orthorhombic SrPdGe2 (Cmcm) / r2SCAN / Sr 4d partial density of states at the Fermi level per eV per Sr atom 0.36 / Pd 4d partial density of states at the Fermi level per eV per Pd atom 0.30 / Ge 4s partial density of states at the Fermi level per eV per Ge atom 0.062 / Ge 4p partial density of states at the Fermi level per eV per Ge atom 0.45